Simulation summary

- ZrRuNiIn in F-43m, (110) surface, 9.0 Å film: hybrid DFT (HSE06) density of states within about 0.2 eV of the Fermi level 0.395 states/eV per atom
- Ru2Rh3Pt4 in #12: optB88-vdW density of states within about 0.2 eV of the Fermi level 1.252 states/eV per atom